DFT results

[r²SCAN] ZrMoN2 [P-6m2, #187]: density of states within about 0.2 eV of the Fermi level = 0.350 states/eV per atom, mean Fermi velocity = 2.570 10⁵ m/s, Drude plasma energy (mean over directions) = 2.783 eV, Drude plasma energy (in the basal plane) = 3.004 eV, Drude plasma energy (along c) = 2.277 eV, resistivity times mean free path, ρλ (mean over directions) = 19.70 10⁻¹⁶ Ω m²
[r²SCAN] Rb2SiF6 [Fm-3m]: formation energy = -3.42 eV/atom; vs experiment: formation enthalpy = -2838 kJ/mol (single crystal, 298 K)